Sr2BiPtO6 (space group C2/m) by r²SCAN → electron effective mass 12.00 m₀
AgGaI4O12 (space group #2) by r2SCAN+rVV10 → electron effective mass 1.80 m₀
BaCaZnS3 (space group Cmcm) by r²SCAN → electron effective mass 0.48 m₀
CuRe2O8 (space group P-1) by r2SCAN+rVV10 → electron effective mass 19.00 m₀
AlCuNa2P2 (space group #72) by r²SCAN → electron effective mass 0.69 m₀
layered perovskite TiLaKO4 by r²SCAN → electron effective mass 0.91 m₀
CuUBr6 (space group C2) by r2SCAN+rVV10 → electron effective mass 7.30 m₀
IrRbPoO6 (space group #149) by r²SCAN → electron effective mass 1.90 m₀
Cu2MgSe2 (space group Pnnm) by r²SCAN → electron effective mass 0.09 m₀
aluminium titanate (space group #36) by r²SCAN → electron effective mass 3.60 m₀
nickel chromate (space group #63) by r2SCAN+U → electron effective mass 3.20 m₀
Rb4TlF5 (space group I4) by r²SCAN → electron effective mass 1.10 m₀